Simulation summary

compound & space group & system & functional & result \\
\hline
elpasolite-type K2LiFeF6 & Fm-3m & - & LDA+U & largest spin moment on one atom 4.283 μB \\
PdGaO2 & P63/mmc & neutral H interstitial defect, relative to the pure elements, supercell of 32 atoms & DFT (PBEsol) & defect formation energy -0.32 eV \\
KNaGe2As2 & P3m1 & (11-20) surface, 5.7 Å film & HSE03 & calculated smallest direct gap 1.530 eV \\
Fe2CoSnN & P4/mmm & - & SOGGA11 & density of states within about 0.4 eV of the Fermi level 1.018 states/eV per atom; spin polarisation near the Fermi level -2.77 %; largest spin moment on one atom 1.035 μB \\